- Ca₃Ni₃Ga (Cmcm, #63): r2SCAN resistivity times mean free path along worst axis 35.7 ×10⁻¹⁶ Ω m²
- Mg₅RhPt₆ (Immm, #71): r2SCAN bulk modulus 156 GPa
- Sr₂Au₂Sb (C2/m, #12): r2SCAN+rVV10 resistivity times mean free path along worst axis 98.7 ×10⁻¹⁶ Ω m²
- Ca7Rh20B14 (Fmmm): r2SCAN shear modulus 104 GPa, Young's modulus 265 GPa, Poisson ratio 0.27, density 7.66 g/cm³, hydrostatic bulk modulus 195 GPa, universal anisotropy index 0.10
- Ti₄Au₂In₅ (P2/m, #10): r2SCAN resistivity times mean free path along worst axis 59.9 ×10⁻¹⁶ Ω m²
- Cs₄Mn₃InCl₁₂ (Im-3m, #229): r2SCAN+U+rVV10 shifted to the HSE06 gap refractive index at long wavelengths 1.91, electronic permittivity 3.64, refractive index at 589 nm 1.95, onset of direct absorption at 1 per μm 1.27 eV, calculated onset above band gap 0.33 eV, onset of direct absorption at 10 per μm 3.24 eV
- UFe₂B₆ (Immm, #71): r2SCAN plasma frequency 2.29 eV, rms Fermi velocity 1.84 ×10⁵ m/s, resistivity times mean free path 20.5 ×10⁻¹⁶ Ω m², lowest plasma frequency 2.10 eV, highest plasma frequency 2.45 eV, resistivity times mean free path along best axis 19.9 ×10⁻¹⁶ Ω m²
- Pd₄Cu₂Au₃ (C2/m, #12): r2SCAN energy of formation -0.09 eV/atom